DFT results

MgV6O5F19 (space group P1, #1) / HSE06 hybrid DFT / maximum absolute local magnetic moment on V (atomic-sphere integration) 0.77 Bohr magnetons
Sr3InCrO6 (space group R-3c, #167) / HSE06 hybrid DFT / maximum absolute local magnetic moment on Cr (atomic-sphere integration) 2.46 Bohr magnetons
PdPaI6 (space group C2/m) / HSE06 hybrid DFT / maximum absolute local magnetic moment on Pd (atomic-sphere integration) 0.55 Bohr magnetons
Rb3TiBr6 (space group P21/c, #14) / HSE06 hybrid DFT / maximum absolute local magnetic moment on Ti (atomic-sphere integration) 0.87 Bohr magnetons
Li2Mn(AsO4)(CO3) (space group P21/m, #11) / HSE06 hybrid DFT / maximum absolute local magnetic moment on Mn (atomic-sphere integration) 3.32 Bohr magnetons
Li4Ni2OF7 (space group Cm, #8) / HSE06 hybrid DFT / maximum absolute local magnetic moment on Ni (atomic-sphere integration) 1.79 Bohr magnetons / maximum absolute local magnetic moment on O (atomic-sphere integration) 0.76 Bohr magnetons
Rb2Ag2F7 (space group P-1, #2) / HSE06 hybrid DFT / maximum absolute local magnetic moment on Ag (atomic-sphere integration) 0.29 Bohr magnetons / maximum absolute local magnetic moment on F (atomic-sphere integration) 0.10 Bohr magnetons
Ba6Co5O15 (space group P1) / HSE06 hybrid DFT / maximum absolute local magnetic moment on Co (atomic-sphere integration) 2.98 Bohr magnetons / maximum absolute local magnetic moment on O (atomic-sphere integration) 0.23 Bohr magnetons
RbCo2SnCl8 (space group R-3) / HSE06 hybrid DFT / maximum absolute local magnetic moment on Co (atomic-sphere integration) 2.54 Bohr magnetons / maximum absolute local magnetic moment on Sn (atomic-sphere integration) 0.25 Bohr magnetons
CrF3 (space group Pnma, #62) / HSE06 hybrid DFT / maximum absolute local magnetic moment on Cr (atomic-sphere integration) 2.42 Bohr magnetons [experimental value: CrF3 (R-3c): ordered moment 3 μB (for Cr, 4.2 K)]
BaMn(SO4)2 (space group P321) / HSE06 hybrid DFT / maximum absolute local magnetic moment on Mn (atomic-sphere integration) 4.31 Bohr magnetons
ZnCoAs2O7 (space group P21/c) / HSE06 hybrid DFT / maximum absolute local magnetic moment on Co (atomic-sphere integration) 2.58 Bohr magnetons